First-principles data

When a N(C)-O(C) pair in 4H-SiC in P63mc (lowest-energy configuration for each charge state) is calculated with HSE06 (remark: its two charges lie on unlike sites or axes; not checked against measurements), the charge-state transition level (1−/1+) referenced to the VBM is 2.85 eV, the pressure coefficient of the energy separation from the VBM up to the (+1/-1) level is 13 meV/GPa and the d[E_C − ε(+1/-1)]/dP is -10 meV/GPa. We ran DD-r2SCAN on N(O) in baddeleyite-type HfO2 (O site in a shell of 4 Hf, mean radius 2.20 Å, charge states 0 and -1 with net moments of 1 μB and 0 μB respectively, the 0 state being metastable) (remark: one charge is never the lowest (negative U)) and found that its acceptor ionization energy (1−/0) is 1.99 eV and its charge-state transition level (1−/0) under the CBM is 4.59 eV. When a Ga(Zn)-Va(O) pair in ZnGaInO4 in P2/m (cation-ordered structure, O site coordinated by 3 In + 1 Zn, average distance 2.12 Å, total magnetic moment 1 μB for q = +2 and 0 μB for q = +1, metastable configuration for q = +1) is calculated with HISS (remark: one charge is never the lowest (negative U); the pair isn't bound at some charges; this method missed its lab check), the charge-state transition level (1+/2+) referenced to the VBM is 2.76 eV and the charge-state transition level (1+/2+) under the CBM is 1.29 eV. We ran DD-r2SCAN on C(i) in β-Si3N4 (total magnetic moment 1 μB for q = +1 and 2 μB for q = 0, metastable configuration at q = +1) and found that its charge-state transition level (0/1+) referenced to the VBM is 1.47 eV and its donor ionization energy (0/1+) is 5.48 eV. When W(Ga) in wurtzite GaN is calculated with r2SCAN with HSE06 band edges (remark: spin-orbit coupling matters here, and is left out; less sure for a partly filled d or f shell; an unsure finite-size correction; the host's gap may be too narrow), the charge-state transition level (2+/3+) referenced to the VBM is 1.51 eV and the charge-state transition level (2+/3+) under the CBM is 1.70 eV. When Er on Mo's site in 2H-MoS2 in P63/mmc is calculated with r2SCAN+rVV10 with HSE06 band edges (remark: the carriers may be the host's own; this method missed its lab check; 4f levels left out), the acceptor ionization energy (1−/0) is 0.17 eV, the charge-state transition level (1−/0) under the CBM is 1.31 eV, the charge-state transition level (2−/1−) referenced to the VBM is 0.92 eV and the charge-state transition level (2−/1−) under the CBM is 0.56 eV. When As(O) in alpha-quartz SiO2 (spin-polarized, total moment 0 μB at charge state +3 and 1 μB at charge state +2) is calculated with DD-r2SCAN (remark: it has rearranged away from the named sites; an unsure charge correction; a lower state was found), the charge-state transition level (2+/3+) referenced to the VBM is 2.66 eV and the charge-state transition level (2+/3+) under the CBM is 7.92 eV. We ran r2SCAN+rVV10 on vanadium on W's site in free-standing monolayer WS2 (2H) under 2% biaxial compression (remark: such values missed their lab check) and found that its acceptor ionization energy (1−/0) is 0.55 eV, its charge-state transition level (1−/0) under the CBM is 1.56 eV and its vacuum-aligned ε(0/-1) is -5.31 eV.